HSE06 run on BiAsSe3, point defect V_{Se} (q = 0) (next to 3 As) in a sheet, 45-atom cell, from the pure elements (remark: doubtful: it includes the strain energy of another functional's geometry) finished: E_form = 1.61 eV
PBEsol run on tetragonal AgCuGa4 (#123), (101)-oriented surface, 3.4 Å film finished: surface energy = 0.76 J/m^2
HSE06 run on AlGe13C2 (P1), far pair finished: DOS within ~0.4 eV of E_F = 0.118 states/eV per atom
HSE06 run on tetragonal Mg9AgIn2 (#123), point defect Ag_{In} (q = 0), 48-atom cell finished: DOS within ~0.4 eV of E_F = 0.364 states/eV per atom
LDA run on ZrAuGaSn (Pmmm), Tl substituting for Ga, 1 in 8 finished: DOS within ~0.4 eV of E_F = 0.448 states/eV per atom
SOGGA11 run on ZrNbSb (Pnma), neutral Zr vacancy, 24-atom cell finished: DOS within ~0.4 eV of E_F = 0.489 states/eV per atom
r2SCAN run on tetragonal HoAu2 (#139), (100)-oriented surface, 3.7 Å film finished: WF = 4.06 eV
PBEsol run on Cd5S2Se2Te (Cm) (remark: without LO-TO splitting) finished: highest Γ-point phonon frequency = 273 cm-1
vdW-DF3-opt2 run on Pd7Au2 (P-31m), neutral Au vacancy, 27-atom cell, Au-rich (remark: doubtful: it includes the strain energy of another functional's geometry) finished: E_form = 1.44 eV
PBEsol run on tetragonal Ta2TiO6 (#136), (001)-oriented surface, 8.9 Å film finished: E_vac − E_CBM = 3.76 eV
PBEsol run on trigonal SrCoSeO6 (#149), (11-20)-oriented surface, 7.3 Å film finished: maximum spin magnetic moment on a single atom = 1.685 Bohr magnetons
r2SCAN run on ordered Zr0.25Ti0.75Te2, point defect Bi_{Te} (next to 3 Ti) in a sheet, 1 in 24 (remark: doubtful) finished: WF = 5.18 eV
PBEsol run on tetragonal Rb2CaMgBi2 (#115), point defect Ca_{Mg} (q = 0), 24-atom cell, from the pure elements finished: E_form = -0.53 eV
HSE06 run on Ca2PdAl3 (P63/mmc), Sr substituting for Ca, 1 in 12 finished: DOS within ~0.4 eV of E_F = 0.327 states/eV per atom
r2SCAN run on delafossite YCuO2 (R-3m), Rh substituting for Cu, 1 in 7 finished: calculated occupied-unoccupied gap = 0.859 eV
MACE-MPA-0 (machine-learned potential) run on tetragonal Ti4TaAl5 (#123), (110)-oriented surface, 7.9 Å film finished: surface energy = 1.69 J/m^2